The reaction WCl5 → WCl4* + Cl* at a full inhibitor layer of butanethiol (bound by BuSH → C4H9* + S* + ½ H2; 2.7 per nm²) on clean W(110) surface (in-plane cell area 1.48 nm², pressure of the gas 10 Pa) was studied in transition-state theory on rev-vdW-DF2//r2SCAN+rVV10 (remark: not checked against measurements; from a constrained structure, not a true saddle; the inhibitors move aside, over an unknown barrier; the rate leaves out the wait in a deeper state, so may be far too fast; the top may be a constrained point on the way into the layer; with estimated vibrations), where its log kb (base 10, backward reaction, s⁻¹) at 400 °C equals 1.5.